According to PBEsol on r2SCAN geometries, one impact of a neutral 50 eV Xe atom on bare Si(100), with buckled dimers (p(2×2)) (incident along the normal, on a line that passes 1.79 Å from Si at the top and 0.84 Å from Si 1.4 Å below the top, slab at 0 K, at the moment of the greatest force on the projectile) (remark: not checked against measurements; one trajectory, not a mean) has a potential energy change ΔE$_{pot}$ from the resting slab and far-off projectile of 9.80 eV.